Calculated properties

With HSE06, we obtain for LuBi2O4Cl [P4/mmm] an E_form of -2.03 eV per atom.
With r2SCAN, we obtain for tetragonal Hf-Pt compound Hf2Pt [I4/mmm] an E_form of -0.80 eV per atom.
Calculations on monoclinic lithium niobium oxide (LiNb2O5) [Cc] with r2SCAN yield an E_form of -2.72 eV per atom.
Calculations on cubic GaP4Si3 [P4_332] with r2SCAN+rVV10 yield an E_form of -0.16 eV per atom.